DFT results

## HfAgRbTe₃ (P2₁/m, no. 11), (010) surface, film 6.2 angstroms in thickness
PW91 results
remark: doubtful: it includes the strain energy of another functional's geometry
specific surface energy: 0.4 J/m²

## theta-TaN (P6̄m2, no. 187), (112̄0) surface, film 7.3 angstroms in thickness
GGA-PBE results
remark: doubtful: it includes the strain energy of another functional's geometry
specific surface energy: 3.2 J/m²